{"compound": "single Mn adatom at a close-packed step of Ag(100)", "method": "transition-state theory on PBEsol with r²SCAN+rVV10's prefactor", "remark": "the same calculation in r2SCAN+rVV10 missed its lab check on barriers", "single-path hop rate of a step-attached adatom along the step foot at 25 °C [s⁻¹]": 510000, "single-path hop rate of a step-attached adatom along the step foot at 100 °C [s⁻¹]": 1.2e+07, "single-path hop rate of a step-attached adatom along the step foot at 250 °C [s⁻¹]": 4.4e+08, "single-path hop rate of a step-attached adatom along the step foot at 400 °C [s⁻¹]": 3.2e+09}